DFT results

Ga3CdY2Ge (space group P2_1/m), (10-5) facet by r²SCAN => surface energy per unit area 0.90 J m-2
Sr2CaAlO4F (space group P4/mbm), (101) surface by r²SCAN => surface energy per unit area 1.01 J m-2